DFT results

We ran r2SCAN ΔSCF on an O atom (of a hydroxyl; neighbours Zn at 1.95 Å (which has 4 O), Zn at 2.07 Å (4 O), In at 2.35 Å (6 O); H at 0.969 Å; 0.97 Å from the defect) at interstitial H (charge +1; as a hydroxyl; nearest metals Zn at 2.4 Å, Zn at 2.5 Å, In at 2.7 Å, Ga at 3.5 Å and In at 3.6 Å) in a-InGaZnO4 at a low density of 5.24 g/cm³ (remark: a learned potential made the glass; without the cell's charged background, about 0.2 eV higher per unit of positive charge) and found that its core-level O 1s binding-energy shift (relative to its element's mean in the defect-free film) is 2.05 eV.